First-principles data

Crystal	Space group	Theory	Remark	Enthalpy of mixing ΔH_mix from the R3m end members Cd₄STe₃ and Cd₄SeTe₃ [meV atom⁻¹]
Cd₈SeSTe₆	Pm	HSE	doubtful: it includes the strain energy of another functional's geometry	-0.420